HSE06 predicts that a Si vacancy with added 2 H near the interface of SiO2 on the polar faces of 4H-SiC (3.2 Å into the 4H-SiC from interface 1, the Si face, (0001), of 4H-SiC against SiO2) (remark: one site in one model; this method missed its lab check) has an isotropic C-13 hyperfine parameter of the atom with the largest spin population, charge -1 of 94.7 MHz.